DFT results

crystal  functional  closest C(ads)–Ru(surf) contact [angstrom]  d_C–I of the adsorbed species [angstrom]
CI adsorbed on Ru(0001)  rev-vdW-DF2  1.99  2.12